DFT results

## (001)-oriented anatase TiO2 after surface hydroxylation (4.7 × 10¹⁴ terminal OH groups/cm²), surface Ti atom (bonded to 6 O; 1.5 Å below the adsorbate-free surface's top heavy atom; Ti-O 1.83 to 2.18 Å) beside intact adsorbed ZrCl4, coverage 0.78 per nm²
r2SCAN ΔSCF on r2SCAN+rVV10 geometries results
remark: its lab check passed, but had no case like this; the real surface's full reconstruction is left out; its calibration, in a metal, may not carry over; less sure, as electrons probably drifted into a level that the hole pulls down; less sure for a transition metal in a compound
Ti 2p3/2 binding energy (referenced to the vacuum level of the adsorbate-free surface, calibrated to one measured line): 463.50 eV

## bare Ge(100) p(2×2) surface with tilted dimers, Ti atom (bonded to 4 Cl, and to Ge of the surface) of intact adsorbed TiCl4, coverage 0.78 per nm²
r2SCAN ΔSCF on r2SCAN+rVV10 geometries results
remark: its lab check passed, but had no case like this; its calibration, in a metal, may not carry over; less sure, as electrons probably drifted into a level that the hole pulls down; less sure for a transition metal in a compound
Ti 2p3/2 binding energy (referenced to the vacuum level of the adsorbate-free surface, calibrated to one measured line): 460.94 eV

## amorphous Al2O3 between TiN(001) electrodes with 5.2 more O per nm², Ti atom (bonded to 5 N at 2.05 to 2.16 Å; 2.2 Å from the defect's centre; 4.3 Å into the electrode from the electrode's other outer plane) at an N vacancy (4.3 Å into the electrode from the electrode's outer plane) in a stack
PBEsol ΔSCF on r2SCAN geometries results
remark: atoms' shifts narrowly missed their lab check; one small model of the interface; the stack has a lower, rebuilt form
Ti 2p3/2 XPS peak position in binding energy (EF = 0, calibrated to one measured peak): 455.20 eV
Ti 2p BE shift vs. the mean BE inside the defect-free electrode: -0.29 eV
Ti 2p binding energy shift due to initial-state effects, relative to the line averaged over the electrode interior before the defect is introduced: -0.33 eV
core-hole relaxation part of the Ti 2p chemical shift with respect to the average line inside the electrode in the pristine structure: 0.04 eV

## bare β-Si3N4(0001), Ti atom (bonded to 4 O, and to N of the surface) of intact adsorbed Ti(OiPr)4, coverage 0.67 per nm²
PBEsol ΔSCF on r2SCAN+rVV10 geometries results
remark: its lab check passed, but had no case like this; the surface is metastable, as it has a lower form; its calibration, in a metal, may not carry over; less sure, as electrons probably drifted into a level that the hole pulls down; less sure for a transition metal in a compound
Ti 2p3/2 binding energy (referenced to the vacuum level of the adsorbate-free surface, calibrated to one measured line): 462.76 eV

## bare C54-TiSi2(001), surface Ti atom (bonded to 8 Si, and to O of the adsorbate; level with the adsorbate-free surface's top heavy atom; one of 2 alike) beside intact adsorbed SO2, coverage 0.64 per nm²
r2SCAN ΔSCF on r2SCAN+rVV10 geometries results
remark: its lab check passed, but had no case like this; the thin slab distorts; the surface is metastable, as it has a lower form; its calibration, in a metal, may not carry over; at best metastable, as a reacted form is lower
Ti 2p3/2 core-level binding energy (CLBE, Fermi-level reference, aligned to one measured peak): 453.90 eV

## clean Pd(111) surface, Ti atom (in C6H18N3Ti; bonded to 3 N, and to 3 Pd of the surface) of the adsorbed product of the step Ti(NMe2)4 → Ti(NMe2)3* + NMe2*, coverage 0.95 per nm²
r2SCAN ΔSCF on r2SCAN+rVV10 geometries results
remark: its lab check passed, but had no case like this; its calibration, in a metal, may not carry over; the product may have lower forms; less sure for a transition metal in a compound
Ti 2p3/2 core-level binding energy (CLBE, Fermi-level reference, aligned to one measured peak): 455.06 eV

## clean W(110) surface, Ti atom (bonded to 4 N) of intact adsorbed Ti(NMe2)4, coverage 0.88 per nm²
r2SCAN ΔSCF on r2SCAN+rVV10 geometries results
remark: its lab check passed, but had no case like this; its calibration, in a metal, may not carry over; at best metastable, as a reacted form is lower; less sure for a transition metal in a compound
Ti 2p3/2 core-level binding energy (CLBE, Fermi-level reference, aligned to one measured peak): 454.77 eV

## non-crystalline HfO2 confined between the (001) faces of two TiN electrodes, Ti atom (bonded to 5 N at 1.98 to 2.17 Å and 1 F at 2.03 Å; bonded to the added F; in the electrode's outer plane) at interstitial F (1.7 Å into the amorphous HfO2 from the electrode's outer plane) in a stack
LAK ΔSCF on r2SCAN geometries results
remark: atoms' shifts narrowly missed their lab check; one small model of the interface; the stack has a lower, rebuilt form; includes a wider rearrangement of the stack; atoms move off their sites
Ti 2p3/2 XPS peak position in binding energy (EF = 0, calibrated to one measured peak): 454.97 eV
Ti 2p BE shift vs. the mean BE inside the defect-free electrode: -0.08 eV